Calculated properties

crystal  case  theory  remark  result
oxygen vacancy (V_O) close to the interface between amorphous Al2O3 and amorphous SiO2  0.5 Å into the a-SiO2 from interface 1  TASK  one site in one model; a metastable level in HSE06; the defect moves or rebonds away from this site; the same calculation in HSE06 missed its lab check  -1/-2 trap level above the valence band edge of amorphous Al2O3 4.02 eV
interstitial O near the interface of amorphous Al2O3 on bixbyite In2O3(001)  5.0 Å into the amorphous Al2O3 from interface 1, bonded to 2 Al + 1 O at charge 0, bonded to 3 Al at charge -2  HSE06  one site in one model; a metastable level; its depth differs with its charge; this method missed its lab check  -1/-2 trap level above the valence band edge of amorphous Al2O3 1.63 eV; trap level (-1/-2) below EC of a-Al2O3 3.81 eV